shorted capacitor of wurtzite Al0.67Sc0.33N (0001) on Pt(111) and under Zr-ended ZrN(111), 8 cation planes thick, ordered alloy with zigzag chains of the rarer cation, fcc Pt and rock-salt ZrN strained to fit the film, abrupt single-domain model
functional: r2SCAN+rVV10
remark: not checked against measurements
lower principal strain of the bottom electrode to fit the film (positive if tensile): 1.3 %
higher principal strain of the bottom electrode to fit the film (positive if tensile): 1.8 %
lower principal strain of the top electrode to fit the film (positive if tensile): 0.5 %
higher principal strain of the top electrode to fit the film (positive if tensile): 1.0 %